- ordered WSe$_{0.25}$Te$_{1.75}$ (P3m1, No. 156): rev-vdW-DF2 directionally averaged hole effective mass (harmonic mean) 1.348 mₑ
- Ag$_2$CO$_3$ (C2/m, No. 12), in the unit cell of Na$_2$CO$_3$: PBE directionally averaged hole effective mass (harmonic mean) 1.722 mₑ
- YSc2In3N6 (C2/m), +1.5% biaxial strain in the (010) plane: PBEsol directionally averaged hole effective mass (harmonic mean) 0.553 mₑ, total energy per atom referenced to zero strain 6.097 meV atom⁻¹, average in-plane stress (tensile positive) 5.567 GPa
- 3C-SiC, uniaxial strain ε = +1.5% along [110]: PBEsol directionally averaged hole effective mass (harmonic mean) 0.490 mₑ, total energy per atom referenced to zero strain 3.120 meV atom⁻¹, tension-positive uniaxial stress 6.592 GPa; vs experiment: unstrained SiC (3C, F-43m): hole mass = 0.45 m_e
- scheelite-type ZrGeO$_4$, uniaxial strain ε = +2.25% along [001]: GLLB-SC (remark: doubtful) directionally averaged hole effective mass (harmonic mean) 1.760 mₑ
- ordered Sr$_{0.5}$Ca$_{0.5}$ZrO$_3$ (Cmmm, No. 65), in the unit cell of BaCaZr$_2$O$_6$: r2SCAN+rVV10 directionally averaged hole effective mass (harmonic mean) 1.291 mₑ
- InGa$_2$BN$_4$ (Cm, No. 8), pressure: 20 GPa: PBE+D3(BJ) directionally averaged hole effective mass (harmonic mean) 0.538 mₑ
- MgCdS2 (R-3m), +1.5% biaxial strain in the (0001) plane: PBE directionally averaged hole effective mass (harmonic mean) 0.707 mₑ, total energy per atom referenced to zero strain 3.420 meV atom⁻¹, average in-plane stress (tensile positive) 2.012 GPa